{"formula": "Ga2Si2O7", "sg": "C2/c", "xc": "HSE06", "computed E_gap [eV]": 5.98}
{"formula": "IOCl", "sg": "R-3", "xc": "HSE06+D3", "computed E_gap [eV]": 2.81}
{"formula": "tetragonal perovskite PbVO3", "xc": "r²SCANh", "computed E_gap [eV]": 2.52}
{"formula": "CuAl3SiAs4Te", "sg": "P1", "xc": "HSE06", "computed E_gap [eV]": 1.66}